DFT results

formula & symmetry & system & functional & remark & formation enthalpy [eV] \\
\hline
FO$_3$ScSr$_2$ & P4/nmm, tetragonal & neutral missing F atom (v$_{\mathrm{F}}$), pure-element reservoirs, 28-atom supercell & HSE06 & doubtful: it includes the strain energy of another functional's geometry & 6.37 \\
Hf$_2$S$_3$Se & Pm, monoclinic & neutral Se self-interstitial (Se$_{\mathrm{i}}$), pure-element reservoirs, 24-atom supercell & PET-MAD-S 1.6+D3(BJ) (machine-learned potential) & - & 1.83 \\
CdF$_6$Rh & R$\bar{3}$, rhombohedral & neutral missing Rh atom (v$_{\mathrm{Rh}}$), pure-element reservoirs, 32-atom supercell & HSE06 & doubtful: it includes the strain energy of another functional's geometry & 14.40 \\
BrCl$_2$Rb & R$\bar{3}$m, rhombohedral & neutral missing Cl atom (v$_{\mathrm{Cl}}$), pure-element reservoirs, 48-atom supercell & r2SCAN+D3(BJ) & doubtful: it includes the strain energy of another functional's geometry & 1.44 \\
magnesium monosulfide & Pmmn, orthorhombic & neutral missing S atom (v$_{\mathrm{S}}$) (site 1 of 2), S-rich case, periodic cell with 72 atoms & SevenNet-l3i5 (machine-learned potential) & - & 4.34 \\
calcium zirconium hexafluoride & Cmme, orthorhombic & neutral antisite Ca on the Zr sublattice (Ca$_{\mathrm{Zr}}$), pure-element reservoirs, 32-atom supercell & r²SCAN & doubtful: the cell's symmetry or starting geometry may have kept it from a lower structure & 9.69 \\
Pb8Se3Te5 & Pmm2 & neutral Pb vacancy (site 1 of 6), 32-atom cell, from the pure elements & PET-MAD-S 1.6 (machine-learned potential) & - & 0.95 \\
Ge$_3$Mg$_4$SnSr$_2$ & P$\bar{4}$m2, tetragonal & neutral missing Ge atom (v$_{\mathrm{Ge}}$) (5-fold site), pure-element reservoirs, 30-atom supercell & BEEF-vdW & doubtful: it includes the strain energy of another functional's geometry & 1.98 \\
Co$_6$S$_8$Sr & R$\bar{3}$, rhombohedral & neutral missing Co atom (v$_{\mathrm{Co}}$), pure-element reservoirs, 30-atom supercell & PBEsol & - & 1.41 \\
GaAlPAs & Pmm2 & neutral Al-on-P antisite, 32-atom cell, from the pure elements & HSE06 & doubtful: it includes the strain energy of another functional's geometry & 4.04 \\
AlGa$_3$In$_3$Sb$_7$ & Cm, monoclinic & neutral antisite Ga on the Sb sublattice (Ga$_{\mathrm{Sb}}$) (site 6 of 7), pure-element reservoirs, 42-atom supercell & r²SCAN & doubtful & 1.26 \\
Ca2Cu4GaSi3 & P-4m2 & neutral Cu vacancy (site 3 of 3), 30-atom cell, from the pure elements & vdW-DF-cx & doubtful: it includes the strain energy of another functional's geometry & 0.85 \\
N$_4$Ta$_2$TiZr & Pmm2, orthorhombic & neutral antisite Ta on the Ti sublattice (Ta$_{\mathrm{Ti}}$), pure-element reservoirs, 32-atom supercell & MACE-MPA-0 (machine-learned potential) & - & 1.15 \\
InLa$_3$O$_3$ & C2/m, monoclinic & neutral O self-interstitial (O$_{\mathrm{i}}$), pure-element reservoirs, 28-atom supercell & optPBE-vdW & doubtful: it includes the strain energy of another functional's geometry & -4.48 \\
Se$_8$VW$_3$ & Pmm2, orthorhombic & neutral missing W atom (Va$_{\mathrm{W}}$) (site 3 of 3), pure-element reservoirs, 24-atom supercell & PBEsol & doubtful: it includes the strain energy of another functional's geometry & 4.79 \\
AlNb$_2$Ru$_3$ & P4/mmm, tetragonal & neutral missing Ru atom (v$_{\mathrm{Ru}}$) (8-fold site), pure-element reservoirs, 24-atom supercell & r²SCAN & - & 1.26 \\